{"compound": "TaSi2", "space_group": "P6222", "system": "osmium diffusing interstitially", "method": "r2SCAN meta-GGA", "Bader charge of Os (in the lowest state) [e]": -3.12, "magnetic moment of Os (in the lowest state) [μB]": 0, "relaxation volume (in the lowest state) [Å³]": 23.5, "shortest Os-Si distance (in the lowest state) [Å]": 2.22, "shortest Os-Ta distance (in the lowest state) [Å]": 2.73}
{"compound": "gas-phase reaction MoOF4 + SiH(NH2)3 → MoH(OSi(NH2)3)F4", "system": "second reactant: a molecular model of a hydride on nitride; surface modeled: silicon nitride", "method": "ωB97X-D3(BJ)", "remark": "the new group bends back onto the metal, which a surface may not allow", "Si-H distance (broken bond, in the product) [Å]": 4.19, "Si-H Mayer bond order (broken bond, in the product)": 0.00, "Mo-H distance (new bond in the product) [Å]": 1.64, "Mo-H Mayer bond order (new bond in the product)": 0.92, "Si-O distance (new bond in the product) [Å]": 1.66, "Si-O Mayer bond order (new bond in the product)": 1.07}
{"compound": "TiSi2", "space_group": "Cmcm", "system": "point defect Ru_Ti", "method": "optB86b-vdW on r2SCAN geometries", "remark": "not checked against measurements", "solution energy (against bulk Ru and bulk Ti) [eV]": 2.00}
{"compound": "O vacancy plus added NH near the interface between amorphous HfO2 and the amorphous InGa3Zn2O8 beneath it", "system": "depth in a-HfO2 = 0.2 Å, relative to interface 1", "method": "HSE06 hybrid DFT", "remark": "one site in one model; includes a wider rearrangement of the stack; a lower structure may be missing; the passivant doesn't stay bonded at the defect; not checked against measurements", "passivation reaction energy (negative if exothermic) exchanging atoms with N2 molecules and H2 molecules (Fermi level at mid-gap of amorphous InGa3Zn2O8) [eV]": -1.91, "passivation reaction energy (negative if exothermic) from NH3, releasing H2 (Fermi level at mid-gap of amorphous InGa3Zn2O8) [eV]": -0.80}